Compound  Space group  Case  Theory  Remark  Result
4H-silicon carbide  -  interstitial tungsten, total spin moment of 1 μB in the +3 charge state and 0 μB in the +2 charge state  DD-r2SCAN  such values missed their lab check  emission width at 0 K (electron capture at charge +3) 0.34 eV
beta-silicon nitride  -  bismuth replacing silicon, total spin moment of 0 μB in the +1 charge state and 1 μB in the 0 charge state  HSE06 hybrid DFT  one charge is never the lowest (negative U); such values missed their lab check  emission width at 0 K (electron capture at charge +1) 0.62 eV; emission width at 0 K (hole capture at charge 0) 0.58 eV
zinc-blende Si0.5Ge0.5  -  tungsten replacing silicon, ordered compound, not a random alloy, M_tot(q = 0) = 2 μB, M_tot(q = -1) = 1 μB  DD-r2SCAN  the same atoms are lower as another defect; the spin is unsure; such values missed their lab check  emission width at 0 K (hole capture at charge -1) 0.08 eV
diamond cubic silicon  Fd-3m  substitutional zinc dopant paired with a substitutional carbon dopant, total spin moment of 1 μB in the -1 charge state and 0 μB in the -2 charge state  DD-r2SCAN  such values missed their lab check  emission width at 0 K (electron capture at charge -1) 0.15 eV
monoclinic hafnia  -  molybdenum replacing hafnium, total spin moment of 2 μB in the -2 charge state and 1 μB in the -3 charge state  HSE06 hybrid DFT  one charge is never the lowest (negative U); the host also self-traps holes; such values missed their lab check  emission width at 0 K (hole capture at charge -3) 0.46 eV
diamond (carbon)  -  substitutional fluorine dopant, total spin moment of 1 μB in the 0 charge state and 2 μB in the -1 charge state  DD-r2SCAN  may be a broken-symmetry spin state; such values missed their lab check  emission width at 0 K (electron capture at charge 0) 0.16 eV; emission width at 0 K (hole capture at charge -1) 0.18 eV
diamond-cubic germanium  -  substitutional tantalum dopant, total spin moment of 1 μB in the 0 charge state and 2 μB in the -1 charge state  HISS  such values missed their lab check  emission width at 0 K (electron capture at charge 0) 0.06 eV; emission width at 0 K (hole capture at charge -1) 0.06 eV
α-quartz silicon dioxide  -  interstitial nitrogen, total spin moment of 1 μB in the 0 charge state and 0 μB in the -1 charge state  HSE06 hybrid DFT  such values missed their lab check  emission width at 0 K (electron capture at charge 0) 0.56 eV; emission width at 0 K (hole capture at charge -1) 0.62 eV